Simulation summary

cubic ordered GaSb0.75P0.25 (space group P-43m), Se incorporated on the Sb sublattice, x_Se = 8.33% by PBEsol+D3 -> electronic density of states near the Fermi level (within about 0.4 eV) 0.167 states/eV per atom
Ti2NbMoAl12 (space group Pmmm) by GGA-PBEsol -> electronic density of states near the Fermi level (within about 0.4 eV) 0.304 states/eV per atom
rhombohedral silver ferrite (space group R-3m), neutral missing Fe atom, 28-atom supercell by GGA-PBEsol -> electronic density of states near the Fermi level (within about 0.4 eV) 0.564 states/eV per atom, electron spin polarization in an energy window around E_F -77.58 %, total spin magnetic moment of the cell 9.103 μB, largest local magnetic moment (spin contribution) 1.246 μB
cubic LiPd2Mn (space group Fm-3m), Bi incorporated on the Li sublattice, sublattice concentration 1/8 by GGA-PBEsol -> electronic density of states near the Fermi level (within about 0.4 eV) 0.367 states/eV per atom, electron spin polarization in an energy window around E_F -19.33 %, largest local magnetic moment (spin contribution) 3.821 μB
hexagonal TaMo2WN4 (space group P-6m2) by r²SCAN -> electronic density of states near the Fermi level (within about 0.4 eV) 0.323 states/eV per atom
rhombohedral Ir2ReNbTi4 (space group R-3m), neutral Re-on-Ir antisite defect, 32-atom supercell by optB88-vdW -> electronic density of states near the Fermi level (within about 0.4 eV) 0.688 states/eV per atom
MgAg3 (space group I4/mmm) by DFT-LDA -> electronic density of states near the Fermi level (within about 0.4 eV) 0.278 states/eV per atom
tetragonal SnCoAu2 (space group P4mm) by GGA-PBEsol (remark: doubtful: the average over energy may be far from the value at the Fermi level itself, and can even change the other way) -> electronic density of states near the Fermi level (within about 0.4 eV) 0.756 states/eV per atom